First-principles data

PBEsol predicts that TaVS5 (P2/m, No. 10) (pressurized to 4 GPa) has a longest V–neighbour distance in the first coordination sphere of 2.620 angstrom and a ΔV/V0 of -7.665 %.
PBE+D3(BJ) predicts that VAsO5 (P-1) (+3% biaxial strain in the (001) plane) has a longest V–neighbour distance in the first coordination sphere of 1.562 angstrom and a strain perpendicular to the (001) plane of -0.210 %.
r²SCAN predicts that MoPt2-type VNi2 ((100) in-plane biaxial strain of -1.5%) has a longest V–neighbour distance in the first coordination sphere of 2.546 angstrom and a strain perpendicular to the (100) plane of 1.594 %.
r²SCAN predicts that VCuO4 (Imma, No. 74) (uniaxial strain ε = +3% along [001]) has a longest V–neighbour distance in the first coordination sphere of 1.671 angstrom and an average lateral strain of -0.118 %.
PBEsol predicts that VCr3B3C (Amm2, No. 38) ((001) in-plane biaxial strain of -0.8%) has a longest V–neighbour distance in the first coordination sphere of 2.289 angstrom and a strain perpendicular to the (001) plane of 0.512 %.
PBEsol predicts that VPtTe4 (P2/m, No. 10) ((001) in-plane biaxial strain of -1.2%) has a longest V–neighbour distance in the first coordination sphere of 2.704 angstrom and a strain perpendicular to the (001) plane of 1.259 %.
r²SCAN gives Zr2WVO8 (Cmmm, No. 65) ((001) in-plane biaxial strain of -1.5%) a longest V–neighbour distance in the first coordination sphere of 2.152 angstrom and a strain perpendicular to the (001) plane of 1.121 %.
PBEsol gives RuVO4 (Cmmm) (+1% biaxial strain in the (001) plane) a longest V–neighbour distance in the first coordination sphere of 1.902 angstrom and a strain perpendicular to the (001) plane of -0.920 %.
PBEsol gives betaII-lithium orthovanadate ((001) in-plane biaxial strain of +1.5%) a longest V–neighbour distance in the first coordination sphere of 1.724 angstrom and a strain perpendicular to the (001) plane of -1.502 %.
r²SCAN predicts that Zr2TiVSi4 (Pmm2, No. 25) (pressurized to 12 GPa) has a longest V–neighbour distance in the first coordination sphere of 2.503 angstrom and a ΔV/V0 of -7.539 %.
PBE predicts that MnP-type vanadium arsenide (Pnma, No. 62) has a longest V–neighbour distance in the first coordination sphere of 3.053 angstrom.
PBE gives TiVCo2Si2 (Pmn2_1, No. 31) ((001) in-plane biaxial strain of -1.5%) a longest V–neighbour distance in the first coordination sphere of 2.802 angstrom and a strain perpendicular to the (001) plane of 1.209 %.
PBEsol gives AgSeVO5 (Pbcm) (-1.5% biaxial strain in the (100) plane) a longest V–neighbour distance in the first coordination sphere of 1.974 angstrom and a strain perpendicular to the (100) plane of 3.032 %.
PBE predicts that HfVO4 (P2_1, No. 4) ((010) in-plane biaxial strain of +2%) has a longest V–neighbour distance in the first coordination sphere of 2.170 angstrom and a strain perpendicular to the (010) plane of -2.034 %.
PBEsol gives Nb4VC2N3 (Cm, No. 8) ((001) in-plane biaxial strain of -2%) a longest V–neighbour distance in the first coordination sphere of 2.279 angstrom and a strain perpendicular to the (001) plane of 1.403 %.
PBEsol gives alpha′-NaV2O5 (pressurized to 6 GPa) a longest V–neighbour distance in the first coordination sphere of 1.981 angstrom and a ΔV/V0 of -14.60 %.
LDA gives TaV2W3 (Cmmm) (-0.75% uniaxial strain along [100]) a longest V–neighbour distance in the first coordination sphere of 3.078 angstrom and an average lateral strain of 0.263 %.
PBE predicts that VNbO4 (Pmma, No. 51) (uniaxial strain ε = -3% along [010]) has a longest V–neighbour distance in the first coordination sphere of 2.047 angstrom and an average lateral strain of 1.157 %.
PBEsol predicts that Nb2VN3 (Immm, No. 71) (pressurized to 4.5 GPa) has a longest V–neighbour distance in the first coordination sphere of 2.145 angstrom and a ΔV/V0 of -1.361 %.
PBE predicts that TaNbV (Imma, No. 74) ((001) in-plane biaxial strain of -2.25%) has a longest V–neighbour distance in the first coordination sphere of 2.617 angstrom and a strain perpendicular to the (001) plane of 2.531 %.
PBEsol gives K2AgVSe4 (Fddd) (-2% biaxial strain in the (001) plane) a longest V–neighbour distance in the first coordination sphere of 2.303 angstrom and a strain perpendicular to the (001) plane of 1.449 %.
PBE predicts that CrB-type VB (Cmcm) (+1.5% biaxial strain in the (001) plane) has a longest V–neighbour distance in the first coordination sphere of 2.374 angstrom and a strain perpendicular to the (001) plane of -0.537 %.
PBE predicts that Ag4AlVO6 (F222) (+1% uniaxial strain along [010]) has a longest V–neighbour distance in the first coordination sphere of 2.017 angstrom and an average lateral strain of -0.266 %.
PBEsol gives V2SeS (C2/m) (-0.75% uniaxial strain along [010]) a longest V–neighbour distance in the first coordination sphere of 2.741 angstrom and an average lateral strain of 0.180 %.
PBE predicts that TiVO4 (Cm, No. 8) ((010) in-plane biaxial strain of +2.4%) has a longest V–neighbour distance in the first coordination sphere of 2.195 angstrom and a strain perpendicular to the (010) plane of -1.841 %.
r²SCAN gives VMo2NbO8 (Pmmm, No. 47) (pressurized to 3 GPa) (remark: doubtful) a longest V–neighbour distance in the first coordination sphere of 1.967 angstrom and a ΔV/V0 of -1.097 %.
PBE predicts that MnVO4 (Cmmm, No. 65) ((001) in-plane biaxial strain of -2%) has a longest V–neighbour distance in the first coordination sphere of 1.917 angstrom and a strain perpendicular to the (001) plane of 1.853 %.
PBE gives VTaO4 (Cmmm) (-1.2% uniaxial strain along [001]) a longest V–neighbour distance in the first coordination sphere of 2.052 angstrom and an average lateral strain of 0.365 %.
r²SCAN gives Nb3VO8 (Cmmm, No. 65) (uniaxial strain ε = +2.4% along [001]) a longest V–neighbour distance in the first coordination sphere of 2.095 angstrom and an average lateral strain of -0.768 %.
r²SCAN gives TiV3O8 (Cm, No. 8) ((001) in-plane biaxial strain of -2.4%) a longest V–neighbour distance in the first coordination sphere of 2.072 angstrom and a strain perpendicular to the (001) plane of 2.700 %.
PBE+D3(BJ) predicts that CrVS4 (P2/m) (-4.5% biaxial strain in the (001) plane) has a longest V–neighbour distance in the first coordination sphere of 2.307 angstrom and a strain perpendicular to the (001) plane of 4.342 %.